[r2SCAN + spin-orbit coupling] Ag₃CuS₂ (I4₁/a, no. 88), holes (remark: The undoped crystal's own electrons and holes change the coefficient by 10 μV/K or more up to 10¹⁸ per cm³ at 900 K, and the second set's often at heavier doping and lower temperature too. Those values hang on the gap, and on giving electrons and holes the same relaxation time. r2SCAN usually makes a gap too narrow. HSE06 gives these bands a gap of 1.94 eV): 600 K Seebeck coefficient when doped to 1e+18 carriers per cubic centimeter = 763 μV/K, 600 K Seebeck coefficient when doped to 1e+19 carriers per cubic centimeter = 565 μV/K, 600 K Seebeck coefficient when doped to 1e+20 carriers per cubic centimeter = 366 μV/K, 600 K Seebeck coefficient when doped to 1e+21 carriers per cubic centimeter = 170 μV/K
[HSE06] NaNdS₂ (R3̄m, no. 166), n-type carriers: 600 K Seebeck coefficient when doped to 1e+18 carriers per cubic centimeter = -617 μV/K, 600 K Seebeck coefficient when doped to 1e+19 carriers per cubic centimeter = -419 μV/K, 600 K Seebeck coefficient when doped to 1e+20 carriers per cubic centimeter = -227 μV/K, 600 K Seebeck coefficient when doped to 1e+21 carriers per cubic centimeter = -79 μV/K
[r2SCAN + spin-orbit coupling] AsSY (Pnma, no. 62), holes (remark: The undoped crystal's own electrons and holes change the coefficient by 10 μV/K or more up to 10¹⁹ per cm³ at 300 K, up to 10¹⁹ at 600 K and up to 10²⁰ at 900 K, and the second set's often at heavier doping and lower temperature too. Those values, of which some even have their sign reversed, hang on the gap, and on giving electrons and holes the same relaxation time. r2SCAN usually makes a gap too narrow. HSE06 gives these bands a gap of 0.09 eV): 600 K Seebeck coefficient when doped to 1e+18 carriers per cubic centimeter = -63 μV/K, 600 K Seebeck coefficient when doped to 1e+19 carriers per cubic centimeter = -11 μV/K, 600 K Seebeck coefficient when doped to 1e+20 carriers per cubic centimeter = 68 μV/K
[HSE06 + spin-orbit coupling] BiO₆ScTe (P3̄1c, no. 163), holes: 600 K Seebeck coefficient when doped to 1e+18 carriers per cubic centimeter = 536 μV/K, 600 K Seebeck coefficient when doped to 1e+19 carriers per cubic centimeter = 341 μV/K, 600 K Seebeck coefficient when doped to 1e+20 carriers per cubic centimeter = 175 μV/K, 600 K Seebeck coefficient when doped to 1e+21 carriers per cubic centimeter = 88 μV/K
[r2SCAN + spin-orbit coupling] scheelite-type bismuth orthoarsenate, n-type carriers: 600 K Seebeck coefficient when doped to 1e+18 carriers per cubic centimeter = -664 μV/K, 600 K Seebeck coefficient when doped to 1e+19 carriers per cubic centimeter = -466 μV/K, 600 K Seebeck coefficient when doped to 1e+20 carriers per cubic centimeter = -272 μV/K, 600 K Seebeck coefficient when doped to 1e+21 carriers per cubic centimeter = -105 μV/K
[r2SCAN + spin-orbit coupling] AgSbS (Pnma), electrons (remark: The undoped crystal's own electrons and holes change the coefficient by 10 μV/K or more up to 10¹⁸ per cm³ at 300 K, up to 10¹⁹ at 600 K and up to 10²⁰ at 900 K, and the second set's often at heavier doping and lower temperature too. Those values hang on the gap, and on giving electrons and holes the same relaxation time. r2SCAN usually makes a gap too narrow. HSE06 gives these bands a gap of 0.70 eV): 600 K Seebeck coefficient when doped to 1e+18 carriers per cubic centimeter = -101 μV/K, 600 K Seebeck coefficient when doped to 1e+19 carriers per cubic centimeter = -290 μV/K, 600 K Seebeck coefficient when doped to 1e+20 carriers per cubic centimeter = -199 μV/K, 600 K Seebeck coefficient when doped to 1e+21 carriers per cubic centimeter = -48 μV/K
[HSE06 + spin-orbit coupling] Au₂CaS₄Sn (I222, no. 23), holes: 600 K Seebeck coefficient when doped to 1e+18 carriers per cubic centimeter = 534 μV/K, 600 K Seebeck coefficient when doped to 1e+19 carriers per cubic centimeter = 337 μV/K, 600 K Seebeck coefficient when doped to 1e+20 carriers per cubic centimeter = 154 μV/K, 600 K Seebeck coefficient when doped to 1e+21 carriers per cubic centimeter = 47 μV/K
[r2SCAN + spin-orbit coupling] PtSeSn (Pca2₁, no. 29), n-type carriers (remark: The undoped crystal's own electrons and holes change the coefficient by 10 μV/K or more up to 10¹⁸ per cm³ at 600 K and up to 10¹⁹ at 900 K, and the second set's often at heavier doping and lower temperature too. Those values hang on the gap, and on giving electrons and holes the same relaxation time. r2SCAN usually makes a gap too narrow. HSE06 gives these bands a gap of 0.67 eV): 600 K Seebeck coefficient when doped to 1e+18 carriers per cubic centimeter = -344 μV/K, 600 K Seebeck coefficient when doped to 1e+19 carriers per cubic centimeter = -315 μV/K, 600 K Seebeck coefficient when doped to 1e+20 carriers per cubic centimeter = -163 μV/K, 600 K Seebeck coefficient when doped to 1e+21 carriers per cubic centimeter = -70 μV/K
[HSE06 + spin-orbit coupling] Cd₃MgO₄ (P4̄3m, no. 215), holes: 600 K Seebeck coefficient when doped to 1e+18 carriers per cubic centimeter = 860 μV/K, 600 K Seebeck coefficient when doped to 1e+19 carriers per cubic centimeter = 661 μV/K, 600 K Seebeck coefficient when doped to 1e+20 carriers per cubic centimeter = 463 μV/K, 600 K Seebeck coefficient when doped to 1e+21 carriers per cubic centimeter = 264 μV/K
[HSE06 + spin-orbit coupling] LiCl·H₂O (Cmcm, no. 63), n-type carriers: 600 K Seebeck coefficient when doped to 1e+18 carriers per cubic centimeter = -486 μV/K, 600 K Seebeck coefficient when doped to 1e+19 carriers per cubic centimeter = -291 μV/K, 600 K Seebeck coefficient when doped to 1e+20 carriers per cubic centimeter = -118 μV/K
[r2SCAN + spin-orbit coupling] Ag2HgGeTe2S2 (Fmm2), holes (remark: The undoped crystal's own electrons and holes change the coefficient by 10 μV/K or more up to 10¹⁹ per cm³ at 300 K, up to 10²⁰ at 600 K and up to 10²⁰ at 900 K, and the second set's often at heavier doping and lower temperature too. Those values, of which some even have their sign reversed, hang on the overlap, and on giving electrons and holes the same relaxation time. r2SCAN can close a real gap. HSE06 gives these bands a gap of 0.43 eV): 600 K Seebeck coefficient when doped to 1e+18 carriers per cubic centimeter = -34 μV/K, 600 K Seebeck coefficient when doped to 1e+19 carriers per cubic centimeter = 22 μV/K, 600 K Seebeck coefficient when doped to 1e+20 carriers per cubic centimeter = 214 μV/K, 600 K Seebeck coefficient when doped to 1e+21 carriers per cubic centimeter = 95 μV/K
[HSE06 + spin-orbit coupling] Cs2SnI6 (Fm-3m), electrons: 600 K Seebeck coefficient when doped to 1e+18 carriers per cubic centimeter = -415 μV/K, 600 K Seebeck coefficient when doped to 1e+19 carriers per cubic centimeter = -227 μV/K, 600 K Seebeck coefficient when doped to 1e+20 carriers per cubic centimeter = -82 μV/K
[r2SCAN + spin-orbit coupling] monoclinic silver sulfocyanide, holes: 600 K Seebeck coefficient when doped to 1e+18 carriers per cubic centimeter = 662 μV/K, 600 K Seebeck coefficient when doped to 1e+19 carriers per cubic centimeter = 464 μV/K, 600 K Seebeck coefficient when doped to 1e+20 carriers per cubic centimeter = 269 μV/K, 600 K Seebeck coefficient when doped to 1e+21 carriers per cubic centimeter = 101 μV/K
[HSE06 + spin-orbit coupling] As₂BaF₈ (C2/m, no. 12), holes: 600 K Seebeck coefficient when doped to 1e+18 carriers per cubic centimeter = 777 μV/K, 600 K Seebeck coefficient when doped to 1e+19 carriers per cubic centimeter = 579 μV/K, 600 K Seebeck coefficient when doped to 1e+20 carriers per cubic centimeter = 381 μV/K, 600 K Seebeck coefficient when doped to 1e+21 carriers per cubic centimeter = 185 μV/K
[r2SCAN + spin-orbit coupling] La₂O₄Sr (Cmcm, no. 63), n-type carriers: 600 K Seebeck coefficient when doped to 1e+18 carriers per cubic centimeter = -576 μV/K, 600 K Seebeck coefficient when doped to 1e+19 carriers per cubic centimeter = -378 μV/K, 600 K Seebeck coefficient when doped to 1e+20 carriers per cubic centimeter = -190 μV/K, 600 K Seebeck coefficient when doped to 1e+21 carriers per cubic centimeter = -58 μV/K
[r2SCAN + spin-orbit coupling] chalcopyrite copper aluminium ditelluride, holes: 600 K Seebeck coefficient when doped to 1e+18 carriers per cubic centimeter = 570 μV/K, 600 K Seebeck coefficient when doped to 1e+19 carriers per cubic centimeter = 374 μV/K, 600 K Seebeck coefficient when doped to 1e+20 carriers per cubic centimeter = 194 μV/K, 600 K Seebeck coefficient when doped to 1e+21 carriers per cubic centimeter = 79 μV/K
[r2SCAN + spin-orbit coupling] barium tellurite (BaTeO₃) (P2₁/m, no. 11), holes: 600 K Seebeck coefficient when doped to 1e+18 carriers per cubic centimeter = 757 μV/K, 600 K Seebeck coefficient when doped to 1e+19 carriers per cubic centimeter = 559 μV/K, 600 K Seebeck coefficient when doped to 1e+20 carriers per cubic centimeter = 360 μV/K, 600 K Seebeck coefficient when doped to 1e+21 carriers per cubic centimeter = 160 μV/K
[HSE06 + spin-orbit coupling] rubidium hexafluoridobromate(V) (RbBrF₆) (R3̄m, no. 166), n-type carriers (remark: The electrons are so heavy that they may hop rather than move in bands, which the calculation assumes): 600 K Seebeck coefficient when doped to 1e+18 carriers per cubic centimeter = -815 μV/K, 600 K Seebeck coefficient when doped to 1e+19 carriers per cubic centimeter = -616 μV/K, 600 K Seebeck coefficient when doped to 1e+20 carriers per cubic centimeter = -418 μV/K, 600 K Seebeck coefficient when doped to 1e+21 carriers per cubic centimeter = -217 μV/K
[HSE06 + spin-orbit coupling] Ga2Ti2O7 (P21/c), holes: 600 K Seebeck coefficient when doped to 1e+18 carriers per cubic centimeter = 696 μV/K, 600 K Seebeck coefficient when doped to 1e+19 carriers per cubic centimeter = 498 μV/K, 600 K Seebeck coefficient when doped to 1e+20 carriers per cubic centimeter = 303 μV/K, 600 K Seebeck coefficient when doped to 1e+21 carriers per cubic centimeter = 130 μV/K
[r2SCAN + spin-orbit coupling] CdSe₄Zn₃ (P4̄m2, no. 115), n-type carriers: 600 K Seebeck coefficient when doped to 1e+18 carriers per cubic centimeter = -317 μV/K, 600 K Seebeck coefficient when doped to 1e+19 carriers per cubic centimeter = -141 μV/K, 600 K Seebeck coefficient when doped to 1e+20 carriers per cubic centimeter = -43 μV/K
[r2SCAN + spin-orbit coupling] Be₂SeTe (P4̄m2, no. 115), holes: 600 K Seebeck coefficient when doped to 1e+18 carriers per cubic centimeter = 514 μV/K, 600 K Seebeck coefficient when doped to 1e+19 carriers per cubic centimeter = 323 μV/K, 600 K Seebeck coefficient when doped to 1e+20 carriers per cubic centimeter = 170 μV/K, 600 K Seebeck coefficient when doped to 1e+21 carriers per cubic centimeter = 68 μV/K
[r2SCAN + spin-orbit coupling] BiSb3Te3S3 (Cm), holes (remark: The undoped crystal's own electrons and holes change the coefficient by 10 μV/K or more up to 10¹⁸ per cm³ at 300 K, up to 10¹⁹ at 600 K and up to 10¹⁹ at 900 K, and the second set's often at heavier doping and lower temperature too. Those values, of which some even have their sign reversed, hang on the gap, and on giving electrons and holes the same relaxation time. r2SCAN usually makes a gap too narrow. HSE06 gives these bands a gap of 0.27 eV): 600 K Seebeck coefficient when doped to 1e+18 carriers per cubic centimeter = 57 μV/K, 600 K Seebeck coefficient when doped to 1e+19 carriers per cubic centimeter = 200 μV/K, 600 K Seebeck coefficient when doped to 1e+20 carriers per cubic centimeter = 140 μV/K, 600 K Seebeck coefficient when doped to 1e+21 carriers per cubic centimeter = 65 μV/K
[HSE06] half-Heusler BiHoNi, holes: 600 K Seebeck coefficient when doped to 1e+18 carriers per cubic centimeter = 103 μV/K, 600 K Seebeck coefficient when doped to 1e+19 carriers per cubic centimeter = 242 μV/K, 600 K Seebeck coefficient when doped to 1e+20 carriers per cubic centimeter = 142 μV/K, 600 K Seebeck coefficient when doped to 1e+21 carriers per cubic centimeter = 41 μV/K
[HSE06 + spin-orbit coupling] GaPSZn (R3m, no. 160), n-type carriers: 600 K Seebeck coefficient when doped to 1e+18 carriers per cubic centimeter = -573 μV/K, 600 K Seebeck coefficient when doped to 1e+19 carriers per cubic centimeter = -377 μV/K, 600 K Seebeck coefficient when doped to 1e+20 carriers per cubic centimeter = -195 μV/K, 600 K Seebeck coefficient when doped to 1e+21 carriers per cubic centimeter = -83 μV/K
[HSE06 + spin-orbit coupling] BiIrTe (P2₁3, no. 198), n-type carriers: 600 K Seebeck coefficient when doped to 1e+18 carriers per cubic centimeter = -694 μV/K, 600 K Seebeck coefficient when doped to 1e+19 carriers per cubic centimeter = -500 μV/K, 600 K Seebeck coefficient when doped to 1e+20 carriers per cubic centimeter = -306 μV/K, 600 K Seebeck coefficient when doped to 1e+21 carriers per cubic centimeter = -134 μV/K
[r2SCAN + spin-orbit coupling] Ba2ZrTiO6 (Fm-3m), holes: 600 K Seebeck coefficient when doped to 1e+18 carriers per cubic centimeter = 819 μV/K, 600 K Seebeck coefficient when doped to 1e+19 carriers per cubic centimeter = 620 μV/K, 600 K Seebeck coefficient when doped to 1e+20 carriers per cubic centimeter = 422 μV/K, 600 K Seebeck coefficient when doped to 1e+21 carriers per cubic centimeter = 226 μV/K
[r2SCAN + spin-orbit coupling] zinc monoselenide (ZnSe) (R3m, no. 160), n-type carriers: 600 K Seebeck coefficient when doped to 1e+18 carriers per cubic centimeter = -324 μV/K, 600 K Seebeck coefficient when doped to 1e+19 carriers per cubic centimeter = -146 μV/K, 600 K Seebeck coefficient when doped to 1e+20 carriers per cubic centimeter = -44 μV/K
[HSE06 + spin-orbit coupling] Ag₂BaSe₄Si (I4̄2m, no. 121), n-type carriers: 600 K Seebeck coefficient when doped to 1e+18 carriers per cubic centimeter = -372 μV/K, 600 K Seebeck coefficient when doped to 1e+19 carriers per cubic centimeter = -186 μV/K, 600 K Seebeck coefficient when doped to 1e+20 carriers per cubic centimeter = -60 μV/K
[r2SCAN + spin-orbit coupling] AsB₂P (I4̄2d, no. 122), n-type carriers: 600 K Seebeck coefficient when doped to 1e+18 carriers per cubic centimeter = -598 μV/K, 600 K Seebeck coefficient when doped to 1e+19 carriers per cubic centimeter = -402 μV/K, 600 K Seebeck coefficient when doped to 1e+20 carriers per cubic centimeter = -217 μV/K, 600 K Seebeck coefficient when doped to 1e+21 carriers per cubic centimeter = -79 μV/K
[r2SCAN + spin-orbit coupling] ScGe2TaO8 (I-4m2), electrons: 600 K Seebeck coefficient when doped to 1e+18 carriers per cubic centimeter = -740 μV/K, 600 K Seebeck coefficient when doped to 1e+19 carriers per cubic centimeter = -541 μV/K, 600 K Seebeck coefficient when doped to 1e+20 carriers per cubic centimeter = -345 μV/K, 600 K Seebeck coefficient when doped to 1e+21 carriers per cubic centimeter = -160 μV/K
[r2SCAN + spin-orbit coupling] ABW-type LiZnPO₄·H₂O, n-type carriers: 600 K Seebeck coefficient when doped to 1e+18 carriers per cubic centimeter = -503 μV/K, 600 K Seebeck coefficient when doped to 1e+19 carriers per cubic centimeter = -307 μV/K, 600 K Seebeck coefficient when doped to 1e+20 carriers per cubic centimeter = -131 μV/K
[r2SCAN + spin-orbit coupling] GaNbO4 (I-4), holes (remark: The holes are so heavy that they may hop rather than move in bands, which the calculation assumes): 600 K Seebeck coefficient when doped to 1e+18 carriers per cubic centimeter = 887 μV/K, 600 K Seebeck coefficient when doped to 1e+19 carriers per cubic centimeter = 688 μV/K, 600 K Seebeck coefficient when doped to 1e+20 carriers per cubic centimeter = 490 μV/K, 600 K Seebeck coefficient when doped to 1e+21 carriers per cubic centimeter = 290 μV/K